{"compound": "perovskite CaTiO3 with 1 Sc for Ti and 1 Ta for Ti in 8 formula units", "system": "lowest arrangement found, stress-free, space group P1", "method": "r2SCAN+rVV10", "remark": "not checked against measurements", "mean scandium–ligand distance [Å]": 2.063, "d_min of Sc bonds [Å]": 2.056, "effective coordination number of Sc": 6, "maximum atomic displacement of Sc relative to its ideal position [Å]": 0.01, "maximum atomic displacement of O relative to its ideal position [Å]": 0.57}